Computed values

The reaction Ru(chd)(CO)3 → C9H7O3Ru* + H* (by C-H scission; Ru(chd)(CO)3 = tricarbonyl(1,3-cyclohexadiene)ruthenium) at a full inhibitor layer of bis(dimethylamino)dimethylsilane (bound by SiMe2(NMe2)2 → SiC6H17N2* + ½ H2; 1.9 per nm²) on bare Ru(0001) (1.57 nm² cell) was studied in r²SCAN+rVV10 (remark: an unconfirmed saddle; the inhibitors move aside, over an unknown barrier), where its Bader charge of the reacting C atom at the transition state equals -0.10 e and its Bader charge of the reacting H atom at the transition state equals -0.07 e.
the gas-phase reaction Si(CH2Ph)(NMe2)3 → Si(NMe2)3 + CH2Ph was studied in PBE0-D3(BJ), where its d$_{reactant}$(Si-C), leaving ligand equals 1.892 Å, its total bond order to the leaving ligand (Wiberg-Mayer analysis) equals 0.77, its inverse compliance constant of the breaking bond equals 253 N/m, its q$_{Bader}$(LG), reactant (LG = leaving group) equals -0.72 e and its vertical bond dissociation energy, electronic energy only equals 395 kJ mol⁻¹.
Within B2GP-PLYP-D3(BJ)//ωB97X-D3(BJ), the gas-phase dissociative electron attachment e⁻ + WCp(CO) → W(CO) + Cp⁻ (remark: not checked against measurements; a ground state's spin is unsure) is found to have a 0 K thermochemical limit for the reaction of 2.97 eV.
Within r²SCAN+rVV10, RP Sr$_{5}$Ti$_{4}$O$_{13}$ ((001) film at +2% biaxial strain, space group Cmc21, the ideal Ruddlesden-Popper cell's axes a ≤ b) (remark: not checked against measurements) is found to have an average Ti polar off-centering along a of 0.092 Å, a mean polar off-centring of titanium along the b axis of 0.092 Å and a site-averaged Ti polar displacement δ$_{c}$ of 0.000 Å.